{"compound": "rock-salt gadolinium monobismuthide", "method": "MS-B86bl", "average DOS within approximately ±0.2 eV of the Fermi level [states/eV per atom]": 0.140, "largest single-site spin moment (m_max) [μB]": 6.847}
{"compound": "(110)-oriented GaNiRuMg surface", "space_group": "F-43m", "system": "4.2-Å-thick slab", "method": "HISS", "average DOS within approximately ±0.2 eV of the Fermi level [states/eV per atom]": 0.574}
{"compound": "(100)-oriented Ru3Nb surface", "space_group": "I4/mmm", "system": "3.8-Å-thick slab", "method": "DFT-LDA", "average DOS within approximately ±0.2 eV of the Fermi level [states/eV per atom]": 1.759}
{"compound": "Cu2NiSr", "space_group": "R-3m", "method": "GGA-PBEsol", "average DOS within approximately ±0.2 eV of the Fermi level [states/eV per atom]": 0.491, "average v_F [10⁵ m/s]": 4.961, "Hill-averaged shear modulus G_H [GPa]": 31.54, "Hill-averaged Young's modulus [GPa]": 82.21, "elastic tensor component C11 [GPa]": 172.3, "elastic tensor component C12 [GPa]": 60.93}
{"compound": "(100)-oriented ZnRh2Ir surface", "space_group": "I-4m2", "system": "3.8-Å-thick slab", "method": "GGA-PBEsol", "average DOS within approximately ±0.2 eV of the Fermi level [states/eV per atom]": 1.186}
{"compound": "La3RhNi2Sn3", "space_group": "P-62m", "system": "(10-10) surface, 19.2 Å film", "method": "GGA-PBEsol", "average DOS within approximately ±0.2 eV of the Fermi level [states/eV per atom]": 0.506}
{"compound": "PdRhAs", "system": "thin (10-10)-oriented layer, ≈11-Å-thick layer with the outermost Pd substituted by Pt, indices in the ordered crystal's lattice basis", "method": "r²SCAN", "average DOS within approximately ±0.2 eV of the Fermi level [states/eV per atom]": 0.366}
{"compound": "RuIr2Cu2Al4", "space_group": "I-4m2", "method": "optB88-vdW", "average DOS within approximately ±0.2 eV of the Fermi level [states/eV per atom]": 0.722}
{"compound": "(10-11)-oriented ULi2N2 surface", "space_group": "P-3m1", "system": "10.5-Å-thick slab", "method": "r²SCAN", "average DOS within approximately ±0.2 eV of the Fermi level [states/eV per atom]": 0.244, "spin polarisation in the vicinity of the Fermi level [%]": 99.96, "largest single-site spin moment (m_max) [μB]": 1.914}
{"compound": "Cu3Sn", "system": "(111) film, about 9 Å thick", "method": "WC", "average DOS within approximately ±0.2 eV of the Fermi level [states/eV per atom]": 0.437}
{"compound": "PdMoHf4", "space_group": "P4/mmm", "method": "optB88-vdW", "average DOS within approximately ±0.2 eV of the Fermi level [states/eV per atom]": 1.254}
{"compound": "(110)-oriented full-Heusler SnNi2Zr surface", "system": "4.4-Å-thick slab", "method": "DFT-LDA", "average DOS within approximately ±0.2 eV of the Fermi level [states/eV per atom]": 0.940}
{"compound": "(001)-oriented AlY2 surface", "space_group": "Pnma", "system": "9.4-Å-thick slab", "method": "mBEEF", "average DOS within approximately ±0.2 eV of the Fermi level [states/eV per atom]": 0.932}
{"compound": "RhPt4Al5", "space_group": "P4/m", "method": "optPBE-vdW", "average DOS within approximately ±0.2 eV of the Fermi level [states/eV per atom]": 0.347}
{"compound": "(11-20)-oriented ordered ScTe0.5Se0.5 surface", "space_group": "P-6m2", "system": "7.7-Å-thick slab", "method": "GGA-PBEsol", "average DOS within approximately ±0.2 eV of the Fermi level [states/eV per atom]": 0.882}
{"compound": "Al3AuPt2Zr3", "space_group": "P-62m", "method": "HSE12s", "average DOS within approximately ±0.2 eV of the Fermi level [states/eV per atom]": 0.385}
{"compound": "AgNbZr2", "system": "thin (110)-oriented layer, ≈7 Å thick, Ag → Cd substitution at the outermost Ag sites", "method": "rMS-RPBEl", "average DOS within approximately ±0.2 eV of the Fermi level [states/eV per atom]": 1.203}
{"compound": "(001)-oriented VYGe surface", "space_group": "P4/nmm", "system": "7.6-Å-thick slab", "method": "GGA-PBEsol", "average DOS within approximately ±0.2 eV of the Fermi level [states/eV per atom]": 1.143, "largest single-site spin moment (m_max) [μB]": 0.000}
{"compound": "(110)-oriented NbTiSi4 surface", "space_group": "F222", "system": "8.3-Å-thick slab", "method": "r²SCAN", "average DOS within approximately ±0.2 eV of the Fermi level [states/eV per atom]": 0.424}
{"compound": "(110)-oriented RhTa4 surface", "space_group": "I4/m", "system": "15.1-Å-thick slab", "method": "HSE12+SOC", "average DOS within approximately ±0.2 eV of the Fermi level [states/eV per atom]": 0.651}
{"compound": "CrW2", "system": "thin (101)-oriented layer, ~12 Å slab cut parallel to {310} of the cubic parent structure, with Si occupying the outermost W sites", "method": "GGA-PBEsol", "average DOS within approximately ±0.2 eV of the Fermi level [states/eV per atom]": 0.622}
{"compound": "(110)-oriented Pt5V4Ti surface", "space_group": "P4/mmm", "system": "7.6-Å-thick slab", "method": "MS1", "average DOS within approximately ±0.2 eV of the Fermi level [states/eV per atom]": 1.124}
{"compound": "Ni5Fe", "space_group": "Cmmm", "method": "HSEsol", "average DOS within approximately ±0.2 eV of the Fermi level [states/eV per atom]": 0.276, "spin polarisation in the vicinity of the Fermi level [%]": -29.49, "largest single-site spin moment (m_max) [μB]": 3.437}
{"compound": "(10-10)-oriented In2Ti6N surface", "space_group": "P-3m1", "system": "15.3-Å-thick slab", "method": "HSE12s", "average DOS within approximately ±0.2 eV of the Fermi level [states/eV per atom]": 0.842}
{"compound": "(10-10)-oriented In2La3Ge surface", "space_group": "P-3m1", "system": "4.7-Å-thick slab", "method": "vdW-DF3-opt1", "average DOS within approximately ±0.2 eV of the Fermi level [states/eV per atom]": 1.472}
{"compound": "Co2IrSc4", "space_group": "R-3m", "method": "vdW-DF-cx", "average DOS within approximately ±0.2 eV of the Fermi level [states/eV per atom]": 0.644}
{"compound": "(11-20)-oriented Cu5AgCo surface", "space_group": "R3m", "system": "6.5-Å-thick slab", "method": "DFT-LDA", "remark": "doubtful", "average DOS within approximately ±0.2 eV of the Fermi level [states/eV per atom]": 0.596}
{"compound": "(001)-oriented Pd4Ti surface", "space_group": "I4/m", "system": "3.8-Å-thick slab", "method": "r²SCAN", "average DOS within approximately ±0.2 eV of the Fermi level [states/eV per atom]": 0.844}
{"compound": "(10-10)-oriented CoW surface", "space_group": "P63/mmc", "system": "4.1-Å-thick slab", "method": "HSE", "average DOS within approximately ±0.2 eV of the Fermi level [states/eV per atom]": 0.726}
{"compound": "(10-10)-oriented Ga3IrY2 surface", "space_group": "P63/mmc", "system": "9.4-Å-thick slab", "method": "GGA-PBEsol", "average DOS within approximately ±0.2 eV of the Fermi level [states/eV per atom]": 0.485}
{"compound": "(001)-oriented Ag2Mg4Ca surface", "space_group": "P42/mnm", "system": "9.1-Å-thick slab", "method": "DFT-LDA", "remark": "doubtful", "average DOS within approximately ±0.2 eV of the Fermi level [states/eV per atom]": 0.332}
{"compound": "zirconium boride", "system": "thin (10-11)-oriented layer, ≈13-Å-thick layer", "method": "r²SCAN", "average DOS within approximately ±0.2 eV of the Fermi level [states/eV per atom]": 0.202}